Computed values

compound & space group & system & theory & result & measured \\
\hline
CaCuP & P63/mmc & - & HISS & lowest optical phonon at the zone centre (negative if imaginary) 103.3 cm⁻¹ & - \\
MnAl4 & Im-3m & - & HSE06 & formation energy 0.1 eV per atom & MnAl4 (phase not stated): formation enthalpy -20.6 kcal/mol (298 K) \\
Mo$_{2}$Ta$_{3}$ & R$\bar{3}$m & - & SevenNet-0 (machine-learned potential) & lowest optical phonon at the zone centre (negative if imaginary) 88.03 cm⁻¹ & - \\
fluorite-type In$_{2}$Pt & - & under biaxial strain of -1.2% in the (111) plane & PBEsol & calculated band gap 0.0 eV & - \\
ordered Al$_{0.75}$In$_{0.25}$Se & Pm$\bar{3}$m & +1.6% uniaxial strain parallel to [110] & HSE06 & lowest optical phonon at the zone centre (negative if imaginary) 31.54 cm⁻¹ & - \\
PdPtZnZr & Imm2 & - & r2SCAN & density 11.60 g/cm³; mean distance to the nearest neighbour 2.771 Å; lattice constant a 4.525 Å; lattice constant b 4.527 Å; lattice constant c 6.402 Å; mean distance from the Pd site to its 8 nearest neighbours 2.772 Å & - \\
Nb2Cu & P4/nmm & - & LDA & density of states within about 0.2 eV of the Fermi level 0.771 states/eV per atom & - \\
CsErS$_{2}$ & R$\bar{3}$m & under biaxial strain of +1.2% in the (0001) plane & PBEsol & lowest optical phonon at the zone centre (negative if imaginary) 55.92 cm⁻¹ & - \\